Simulation summary

Formula	Symmetry	Case	Theory	Total magnetic moment per atom [μB per atom]
Ni₅Fe	No. 123	+3% (001) biaxial strain	GGA-PBEsol	0.95